First-principles data

DFT (PBEsol) predicts that wz-AlN with a cation-site Y concentration of 8.33% ((0001) film, -2% epitaxial strain, one Al44Y4N48 SQS supercell, single-domain state) (remark: not checked against measurements) has an elastic stiffness constant C11 of 359 GPa, an elastic stiffness constant C12 of 159 GPa, an elastic stiffness constant C13 of 121 GPa, an elastic stiffness constant C33 of 347 GPa and an elastic stiffness constant C44 of 89 GPa. transition-state theory on r2SCAN+rVV10 gives a single Cu adatom on TiN(111), with a full layer of O in the places of the next N, and H on one O in three (remark: this method missed its lab check on barriers; the adatom is only metastable, as it can react with the surface; an idealized termination) a k_hop per path along the easiest direction (T = 25 °C) of 4.3e+10 s⁻¹ and a k_hop per path along the easiest direction (T = 100 °C) of 1.2e+11 s⁻¹. B3LYP-D4/C-PCM gives the intermediate in the aqueous cleavage of the Ga-N bond of Ga(OH)2(H2O)-NHGa(OH)2(H2O) (a cluster model of GaN) by HCl (3 further explicit waters, etchant at 1 mol/L, its parts already together, a path on which the metal first binds the new group; at this point: with the bond whole and a new group other than water on the metal) a Ga(central)–N(leaving) bond length of 1.965 angstrom, a new Ga–Cl bond length of 2.232 angstrom and a ∠(new bond, bond to LG) of 107 deg. DFT (r2SCAN) gives a Zn atom (bonded to 4 O; 3.49 Å from the defect) at an O vacancy holding one H (charge +1; as H on metal; the missing O was bonded to 2 Ga and 1 Zn; nearest metals Ga at 1.7 Å, Zn at 1.8 Å, Ga at 3.0 Å, Zn at 3.5 Å and Zn at 3.5 Å) in amorphous GaZnO_x (Ga/Zn = 1/5) (remark: not checked against measurements; a learned potential made the glass; includes a lasting rearrangement of the glass; without the cell's charged background, about 0.2 eV higher per unit of positive charge; with the core hole its sign may differ) an initial-state Zn 1s core-level binding energy shift relative to the Zn average in the defect-free film of -0.26 eV and an initial-state Zn 1s core-level binding energy shift relative to the same atom in the defect-free structure of 0.00 eV. r2SCAN ΔSCF gives Si on Hf's site next to interstitial O in monoclinic HfO2 [P21/c] (charge 0, on the O site with 4 Hf at 2.14 to 2.25 Å, atom: O with 3 Hf at 2.03 to 2.07 Å and 1 O at 2.28 Å, 2.3 Å from the defect) (remark: such values missed their lab check) an O 1s core-level shift relative to the same site in the perfect crystal of -0.77 eV, an O 1s core-level binding energy shift relative to the average over O sites in the perfect crystal of -0.52 eV, an initial-state contribution to the O 1s core-level shift relative to the same site in the perfect crystal of -0.77 eV and a ΔEB(O 1s) due to final-state effects (vs. the same site in the pristine host) of 0.00 eV. DFT (r2SCAN) gives an O atom (bonded to 1 In, 1 Ga and 1 Zn; 3.10 Å from the defect) at interstitial H (charge -1; as H on metal; nearest metals In at 1.8 Å, In at 1.9 Å, Ga at 3.1 Å, Ga at 3.2 Å and Zn at 3.4 Å) in InGaZnO4 in the amorphous state (remark: such values missed their lab check; a learned potential made the glass; usually not the lowest form at this charge; includes a lasting rearrangement of the glass; the sign means little, as η is near 1) a nuclear quadrupole coupling constant C_Q of ¹⁷O of 5.18 MHz and a quadrupolar asymmetry parameter ηQ of 0.90. B3LYP-D4/C-PCM predicts that the Zr–O cleavage reaction Zr(OH)3–OSi(OH)3 + HF + H3O⁺ in water (zirconium silicate cluster model) (3 additional explicit water molecules, 1 M preassociated etchant, incoming ligand binds to the metal first) (remark: this method missed its lab check; the metal has fewer neighbors than in many solids, so may react far more easily than its film; the metal may hold too few waters; ωB97M-V's barriers on metals are below measured ones; forms with a further bridge, which can be much lower, were left out) has a free-energy increase ΔG at 25 °C between the two states identified by ωB97M-V as setting the barrier of 67.4 kJ/mol. r2SCAN with HSE06 band edges gives the Ta_Sr defect in cubic O3SrTi [Pm-3m, cubic] (dopant-favourable growth limit, (Δμ_Ta, Δμ_Sr) = (-0.55, -2.83) eV with respect to the elements) (remark: not checked against measurements) a formation energy (charge +3, Fermi level at VBM) of -7.81 eV and a formation energy with the Fermi level at midgap of -2.81 eV. r2SCAN+rVV10 predicts that the etch step (*O)3Si(OH) + HF(g) → (*O)3SiF + H2O(g) (HF replacing OH) on trimethylsilylated amorphous SiO2 (2.1 OSi(CH3)3 nm⁻², 2.1 OH nm⁻²) (at the silicon atom originally bound to oxygen at 1.60, 1.61, 1.62 and 1.65 Å, with the 1.62 Å bond being cleaved, 1.45 nm² slab model) (remark: one patch of a glass that a learned potential made; one site of one small amorphous model) has a highest occupied level of the slab relative to the vacuum level before reaction of -7.00 eV, a slab LUMO energy vs. vacuum before the reaction step of -1.40 eV, a top of the slab's occupied states relative to vacuum at the end of the step, with any evolved gas removed of -6.84 eV and an E_LUMO of the reacted slab (E_vac = 0, any gas product removed) of -1.27 eV. DFT (r2SCAN) predicts that substitution of Ti by Al at the coherent interface formed by C54 TiSi2(001) and the O-terminated (0001) surface of α-quartz SiO2 (most stable site, one solute atom per 0.59 nm², matched at 1:1 surface cells, rotated by 0.1°, SiO2 strained by -2.9% and -3.4%, with a the shortest axis and c the longest) (remark: an idealized interface, with no sites tried inside the SiO2) has a smallest Al-O spacing around the Al solute of 1.69 angstrom, an atoms-in-molecules (AIM) charge of the Al solute atom of 2.36 e and a V_Vor(Al solute) of 13.7 Å^3. PBEsol on r2SCAN+rVV10 geometries gives a cubic MgO (210) slab model (rock salt, Fm-3m, 16 cation layers, no substrate) (2×1 slab, coverage of 4 H2O per 39 Å² on each face) (remark: the same calculation in r2SCAN+rVV10 missed its lab check) an E_surf (mean of both faces, relative to the crystal and free H2O at 0 K) of -0.6 J m⁻² and an average adsorption energy E_ads per H2O molecule, referenced to the clean slab (negative if favourable) of -1.443 eV. LAK on r2SCAN geometries gives a Ga atom (bonded to 4 O; 2.44 Å from the defect) at an O vacancy holding one H (charge -1; as H on metal; the missing O was bonded to 2 Ga and 2 Zn; nearest metals Ga at 1.1 Å, Ga at 1.7 Å, Zn at 2.5 Å, Ga at 3.2 Å and Zn at 3.4 Å) in amorphous GaZnO_x (Ga/Zn = 2/1) (remark: such values missed their lab check; a learned potential made the glass; metals trap two of the electrons, and in HSE06 such forms are almost never as stable as charge +1; includes a lasting rearrangement of the glass) a C_Q(⁷¹Ga) of 21.2 MHz. DD-PBE0 on HSE06 geometries gives interstitial O next to interstitial O in bixbyite In2O3 [Ia-3] (charge +1, spin 1/2, about C1 symmetry, nucleus: O with 1 O at 1.46 Å and 2 In at 2.08 to 2.24 Å, part of the defect, 2.64 Å from the atom with the most spin) an isotropic hyperfine interaction with the oxygen-17 nucleus of -0.18 MHz, a ¹⁷O dipolar hyperfine coupling T (A∥ = a_iso + 2T) of -5.09 MHz, a ¹⁷O nuclear quadrupole coupling e²Qq/h of -19.9 MHz and a net unpaired spin inside the atomic Voronoi polyhedron of 0.023 electrons. r2SCAN+rVV10 predicts that the reaction O-H* + HfCl4 → O-HfCl3* + HCl on hydroxylated wurtzite ZnO(0001), with 5.6 bridging OH per nm² (1.08 nm² cell) (remark: other bonds change too; the polar slab has an unscreened field) has a length of the new Hf-O bond in the product of 1.84 angstrom. DFT (r2SCAN) predicts that a Zn atom (neighbours O at 1.96, 1.98, 2.06 and 2.06 Å; nearest metal Zn at 3.08 Å; 2.13 Å from the defect) at an O vacancy (charge +2; the missing O was bonded to 1 In, 1 Ga and 2 Zn; nearest metals Zn at 1.7 Å, Zn at 2.1 Å, Ga at 2.3 Å, In at 2.7 Å and Zn at 3.1 Å) in amorphous indium gallium zinc oxide with an atomic ratio of In:Ga:Zn = 1:1:4 (remark: such values missed their lab check; a learned potential made the glass) has a ⁶⁷Zn NQCC (C_Q) of 26.0 MHz and a quadrupolar asymmetry parameter ηQ of 0.21. DFT (LDA) gives perovskite SrZrO3 ((001) film at -2% biaxial strain, space group P21/m, pseudocubic axes a ≤ b, single domain at 0 K and fixed strain) (remark: not checked against measurements) an out-of-plane differential permittivity averaged over fields from −1 to +1 MV/cm of 39.0, a change in out-of-plane polarization from 0 to 1 MV/cm of 3.36 μC/cm² and a dielectric energy storage density under a field of 1 MV/cm perpendicular to the film of 1.65 J/cm³. r2SCAN+rVV10 predicts that adsorbed SOCl2 on the distorted bare c-TaN(100) surface (coverage 0.65 per nm², reacted: split into SO (on Ta) and 2 × Cl (on Ta), 2 S-Cl bonds opened) (remark: distant slab atoms move, so it may depend on the cell's size; the thin slab distorts; the surface is metastable, as it has a lower form) has a shortest S-Ta bond length between adsorbate and surface of 2.44 angstrom, a shortest Cl-Ta bond length between adsorbate and surface of 2.38 angstrom and a shortest O-Ta bond length between adsorbate and surface of 1.96 angstrom. r2SCAN-D4//PBE0-D3(BJ) gives the gas-phase reaction Zn(OEt)2 + H2O → Zn(OH)(OEt) + EtOH (remark: not checked against measurements; the saddle lies below the separated products; the reactants first form a complex; the barrier from the reactants' complex may be much higher) an enthalpy of activation at 298 K (one step, relative to separated reactants) of -30.9 kJ/mol. r2SCAN on r2SCAN+rVV10 geometries gives a Cl atom (bonded to Hf; one of 2 alike) of gaseous dichlorobis(cyclopentadienyl)hafnium (HfCp2Cl2) (isolated molecule) a ground-state partial charge on Cl from Bader analysis of -0.65 e and a q_Bader(Cl) with the core hole (hole charge included) of 0.06 e. LAK on r2SCAN geometries gives an O atom (neighbours Zn at 1.89 Å (which has 4 O), Zn at 1.96 Å (4 O), In at 2.19 Å (6 O), In at 2.39 Å (6 O); 2.31 Å from the defect) with the most spin in its sphere at interstitial H (charge 0; as H on metal; nearest metals Zn at 1.8 Å, In at 2.0 Å, Zn at 3.1 Å, In at 3.1 Å and Zn at 3.1 Å) in amorphous In-Ga-Zn oxide (In:Ga:Zn = 4:2:3) (remark: a learned potential made the glass; the structure isn't a minimum in HSE06; this form is never the stable one in HSE06) an A_iso(¹⁷O) of -44.0 MHz, a smallest-magnitude principal value of the ¹⁷O hyperfine tensor of -5.0 MHz, a ¹⁷O hyperfine principal value (intermediate in magnitude) of -5.0 MHz and a ¹⁷O HFC tensor principal value of greatest magnitude of -121 MHz. RPBE//r2SCAN+rVV10 gives the etch step (*Si)2(*SiF)SiF → the surface without it + SiF2(g) (SiF2 leaving, with its neighbour's F; once the site has reacted with 1 F2) on clean Si(100) p(2×2) with asymmetric dimers (surface area of 1.18 nm² per cell) (remark: r2SCAN+rVV10 missed its lab check on desorption; for the first to leave a perfect terrace; other bonds change too) an energy of reaction with the products at infinite separation of 3.79 eV. detailed balance with unit sticking on optB88-vdW//rev-vdW-DF2 gives Mo((CH3)3CN)2(N(CH3)2)2 adsorbed on Si-terminated hexagonal MoSi2(10-11) (remark: the same calculation in rev-vdW-DF2 missed its lab check on binding energies; some starts fell apart, so it may be short-lived) a common logarithm of the desorption rate coefficient k_des in s⁻¹ at 200 °C of -0.1, a common logarithm of the desorption rate coefficient k_des in s⁻¹ at 300 °C of 4.1 and a common logarithm of the desorption rate coefficient k_des in s⁻¹ at 400 °C of 7.0. transition-state theory on RPBE//r2SCAN+rVV10 predicts that the reaction SiH2Cl2(g) → SiHCl2* + H* (dissociative adsorption; SiHCl2 goes to the C atom and H to the Si atom) at an atom of a step's edge and a top atom bonded to it (bare C and bare Si) on otherwise H-terminated 4H-SiC(0001) with bilayer steps (A = 2.62 nm² per surface cell) (remark: r2SCAN+rVV10 missed its lab check on barriers) has a base-10 logarithm of the per-site rate (s⁻¹, per free site) of barrier crossing from the gas at 1 Torr and 1100 °C of -0.5, a base-10 logarithm of the per-site rate (s⁻¹, per free site) of barrier crossing from the gas at 1 Torr and 1350 °C of -0.2 and a base-10 logarithm of the per-site rate (s⁻¹, per free site) of barrier crossing from the gas at 1 Torr and 1600 °C of 0.1. RPBE predicts that Mo (bcc) sigma-5 (310)[001] symmetric tilt boundary containing Si (one impurity atom per 0.78 nm²) (remark: only its sign in r2SCAN was checked against measurements) has a Rice-Wang change in work of separation per solute atom, solute left in its as-cleaved position (negative if embrittling) of -0.93 eV. DFT (r2SCAN) predicts that the N_Si defect in zincblende Si0.5Ge0.5 [F-43m, cubic] (ordered alloy, ground-state structure in each charge state) (remark: the same atoms are lower as another defect; not checked against measurements) has a relaxation volume ΔV_rel of the -1 charge state, Fermi energy at the valence band edge of -17.0 Å^3, a charge-state -1 relaxation volume, Fermi level pinned to the conduction band edge of -14.2 Å^3, a change in formation energy per unit tensile biaxial strain in the (001) plane for charge state -1 with the Fermi level at the valence band maximum of 116 meV/%, a strain sensitivity of the defect formation energy under [110] uniaxial tensile stress, signed minimum over orientations (q = -1, Fermi level at VBM) of -10 meV/% and a strain coefficient of the formation energy (tension positive) for uniaxial loading along [110] with free lateral relaxation, most positive over orientations, charge -1, Fermi level at EV of 123 meV/%. harmonic transition-state theory on rev-vdW-DF2 predicts that the reaction C2* → 2 C* on Si-terminated ZrSi2(021) (axes c < a < b) (remark: this method missed its lab check on barriers; a much lower path may exist) has a log10(kf/s⁻¹) at 200 °C of -9.3, a log10(kf/s⁻¹) at 300 °C of -5.5, a log10(kf/s⁻¹) at 400 °C of -2.7 and a log10 of the reverse rate coefficient in s⁻¹ per surface site at 300 °C, for unit coverages of the reacting species of -10.4. r2SCAN+rVV10 predicts that ZrCp(NMe2)3 adsorbed on chlorinated rutile TiO2(110), with 2.6 terminal Cl and 2.6 bridging Cl per nm² (coverage 0.87 × 10¹⁴ cm⁻², molecular state) (remark: the gap nearly closes, so it's sensitive to the cell and method) has a shortest nonbonded C···Ti distance between adsorbate C and surface Ti of 3.30 angstrom, a maximum change in Zr–N bond length upon adsorption of 0.056 angstrom and a maximum change in Zr–C bond length upon adsorption of -0.050 angstrom. HSE06 on r2SCAN geometries predicts that tungsten-doped R3m InGaZnO4 with a dopant concentration of 3.1×10²¹ cm⁻³ (25% of the gallium sites) (periodically doped crystal, Ga and Zn segregated by layer, neutral dopants in a Cs configuration, cell held at the pristine r2SCAN size and shape, no spin-orbit interaction) (remark: not checked against measurements; another form is close in energy, and other methods may prefer it; one dopant per cell can't show mixed charge states; dopant states pin the Fermi level, so the carrier count is an estimate) has a free-electron density normalized to the dopant density (n/N_dop) of 0.12. optB88-vdW//rev-vdW-DF2 gives SiCH3* → CH3* + Si* on Ru(0001) (remark: not checked against measurements) a reaction energy relative to isolated adsorbed species, without coadsorbate interactions of 0.40 eV. PBEsol ΔSCF on r2SCAN+rVV10 geometries gives a Hf atom (bonded to 9 N of the surface) of the adsorbed product of the step HfCl3* → HfCl2* + Cl* (earlier: HfCl4 dissociates at its bond to Cl) on clean β-Si3N4(0001) surface (adsorbed at an areal density of 0.67/nm²) (remark: not checked against measurements; the surface is metastable, as it has a lower form; the product may have lower forms; less sure, as electrons probably drifted into a level that the hole pulls down; less sure for a transition metal in a compound) a ΔBE(Hf 4f7/2) vs. gas-phase HfCl4 (reference Hf bonded to 4 Cl) of -2.09 eV. ωB97M-V//ωB97X-D3(BJ) gives the gas-phase dissociative ionization e⁻ + FeI(CO)4 → FeI(CO)3⁺ + CO + 2 e⁻ (remark: not checked against measurements; far from the other functionals; a ground state's spin is unsure) a thermochemical threshold Eth(0 K) of 8.48 eV. ωB97X-D3(BJ) gives gaseous IrCp(C2H4)(CO) (name: carbonyl(cyclopentadienyl)(ethylene)iridium) a shortest centre–ligand Ir–C bond distance of 1.835 angstrom, a longest centre–ligand distance r_max(Ir–C) of 2.281 angstrom, a C-Ir-C2H4 angle of 90 degrees, a ∠(C–Ir–Cp_cent) of 136 deg and a C2H4-Ir-Cp angle of 134 degrees.